DFT results

r2SCAN meta-GGA run on amorphous InGaZnO4 generated with a cooling rate of 3 K/ps, O atom (bonded to 2 In and 2 Zn; 3.70 Å from the defect) at an O vacancy (charge +2; the missing O was bonded to 1 In, 1 Ga and 1 Zn; nearest metals Ga at 2.2 Å, In at 2.3 Å, Zn at 2.3 Å, Zn at 2.7 Å and Zn at 3.2 Å) (remark: not checked against measurements; a learned potential made the glass; without the cell's charged background, about 0.2 eV higher per unit of positive charge; with the core hole its sign may differ) finished: initial-state chemical shift of the O 1s binding energy from its mean in the defect-free film = 0.00 eV, defect-induced initial-state shift in the O 1s binding energy of the same atom = 0.03 eV
ωB97X-D3(BJ) run on gaseous Zn(OtBu)2⁻, doublet, anion of: bis(tert-butoxo)zinc finished: minimum center–ligand bond length r(Zn–O) = 1.907 Å, longest Zn–O distance from the central atom to a ligand = 1.925 Å, O–Zn–O angle = 114 deg
r2SCAN meta-GGA run on GaN [No. 186], H on an interstitial site at the deformation-type I2 stacking fault on (0001), charge +1 (remark: not checked against measurements) finished: minimum segregation energy over sites in the planar fault, for the side of the polar fault on which the defect has the lower energy, negative if bound to the fault = 0.007 eV, minimum segregation energy over sites near the planar fault, for the side of the polar fault on which the defect has the lower energy, negative if bound to the fault = -0.020 eV
r2SCAN meta-GGA run on Ga-Zn-O in the amorphous phase (Ga:Zn at. ratio 1:1), Ga atom (bonded to 4 O; 3.19 Å from the defect) at an O vacancy holding one H (charge +1; as H on metal; the missing O was bonded to 2 Ga and 2 Zn; nearest metals Zn at 1.6 Å, Zn at 1.9 Å, Ga at 3.1 Å, Zn at 3.1 Å and Ga at 3.2 Å) (remark: not checked against measurements; a learned potential made the glass; includes a lasting rearrangement of the glass; without the cell's charged background, about 0.2 eV higher per unit of positive charge; with the core hole its sign may differ) finished: initial-state chemical shift of the Ga 1s binding energy from its mean in the defect-free film = 0.45 eV, defect-induced initial-state shift in the Ga 1s binding energy of the same atom = 0.42 eV
r²SCAN+rVV10 run on free-standing (110) slab of polar orthorhombic (Pca21) ZrO2 with 8 cation layers, polar axis c, with 3 NH3 taken up on each face per 37 Å² cell (remark: not checked against measurements) finished: average Bader charge of 3-fold coordinated surface O = -1.32 e, average M–OH bond length for surface OH coordinated to 1 cation = 2.07 Å, mean Bader charge of surface μ_1-OH = -0.72 e
HSE06 hybrid DFT run on Si, Mg substitutional, net spin 2 μB at charge 0 and 1 μB at charge -1 (remark: the spin is unsure; such values missed their lab check) finished: emission linewidth at 0 K for hole capture by the -1 charge state = 0.11 eV
r2SCAN meta-GGA run on Ti2N [No. 136], diffusion of interstitial Co finished: Co magnetic moment in the lowest-energy configuration = 0.0 μB, defect-induced volume change upon relaxation, lowest-energy state = 9.3 Å³, d_min(Co-Ti) in the lowest-energy configuration = 2.15 Å, d_min(Co-N) in the lowest-energy configuration = 2.60 Å
r²SCAN+rVV10 run on bare Si0.5Ge0.5(100) slab whose surface dimers are buckled with p(2×2) periodicity, SiCl4 adsorbed, 1.22 nm² cell (remark: one random arrangement of the alloy) finished: nearest-neighbor distance from the molecule's Cl to surface Si = 3.36 Å